r2SCAN meta-GGA run on Y4ZnGa3 (Imm2, No. 44), (010) surface, slab thickness = 8.6 Å finished: mean distance to the nearest neighbour = 2.772 Å, distance between the film's outermost nuclei = 6.359 Å, shortest distance between two atoms = 2.569 Å
r2SCAN meta-GGA run on TiNi2CuAl2 (Amm2, No. 38), (010) surface, slab thickness = 4.2 Å finished: mean distance to the nearest neighbour = 2.452 Å, distance between the film's outermost nuclei = 2.405 Å, shortest distance between two atoms = 2.389 Å
r2SCAN meta-GGA run on Sc2HfPd3Ge3 (Amm2, No. 38), (010) surface, slab thickness = 5.8 Å finished: mean distance to the nearest neighbour = 2.619 Å, distance between the film's outermost nuclei = 4.516 Å, shortest distance between two atoms = 2.527 Å
r2SCAN meta-GGA run on LaNb2O6 (C2/m, No. 12), (010) surface, slab thickness = 8.1 Å finished: mean distance to the nearest neighbour = 1.966 Å, distance between the film's outermost nuclei = 6.676 Å, shortest distance between two atoms = 1.796 Å
HSE06 hybrid DFT run on YCuSTe (P21/c, No. 14), (010) surface, slab thickness = 11.0 Å finished: mean distance to the nearest neighbour = 2.452 Å, distance between the film's outermost nuclei = 10.53 Å, shortest distance between two atoms = 2.272 Å
r2SCAN meta-GGA run on In5NP3As (R3m, No. 160), (11-20) surface, slab thickness = 8.1 Å finished: mean distance to the nearest neighbour = 2.416 Å, distance between the film's outermost nuclei = 7.185 Å, shortest distance between two atoms = 2.082 Å
HSE06 hybrid DFT run on BeZn2SeTe2 (P3m1), (11-20) surface, 8.2 Å film finished: mean distance to the nearest neighbour = 2.398 Å, distance between the film's outermost nuclei = 7.030 Å, shortest distance between two atoms = 2.136 Å
DFT (PBEsol) run on PdNiCu2 (R-3m, No. 166), (10-10) surface, slab thickness = 5.2 Å finished: mean distance to the nearest neighbour = 2.445 Å, distance between the film's outermost nuclei = 4.623 Å, shortest distance between two atoms = 2.353 Å